First-principles data

Calculations on Br4I2K2Te(001) [C2/m] (12.9 Å film) with HSE06 yield a calculated E_gap of 2.7 eV.
With PBEsol, we obtain for Sr substituting for Ca in CaTi2O4 [Cmcm] (1 in 6) an electronic density of states near the Fermi level (within about 0.4 eV) of 0.412 states/eV per atom.
With PET-MAD-S 1.6 (machine-learned potential), we obtain for Mg3PtPd [Cmcm] (remark: without LO-TO splitting) a top zone-centre optical mode of 316 1/cm.
Calculations on AgPd2Sr2(100) [P4/mbm] (14.8 Å film) with HSE06 yield an electron work function of 2.3 eV.
Calculations on Ca4In2O(001) [I41/amd] (6.8 Å film) with LDA (remark: doubtful) yield an electronic density of states near the Fermi level (within about 0.2 eV) of 0.865 states/eV per atom.
Calculations on AuCuIn6La6Pt4 [P-62m] with PBEsol yield a single-crystal elastic constant C33 of 125.9 GPa, a single-crystal elastic constant C44 of 49.61 GPa, a highest phonon frequency at q = 0 for the cell used in the calculation of 175.9 1/cm, a mixing enthalpy with respect to P-62m La3Pt2CuIn3 and P-62m La3Pt2AuIn3 of 0.971 meV atom⁻¹, a Poisson's ratio (Voigt–Reuss–Hill average) of 0.327 and a longitudinal wave speed c_L in a polycrystal of 3.700 km/s.
Calculations on a neutral Zn interstitial in Sr2AgZn4Ga3 [P-4m2] (30-atom cell, from the pure elements) with GAM (remark: doubtful: it includes the strain energy of another functional's geometry) yield an E_f of 2.2 eV.
Calculations on ScNb2B6 [P6/mmm] with r2SCAN+D3(BJ) yield an enthalpy of formation of -0.9 eV per atom.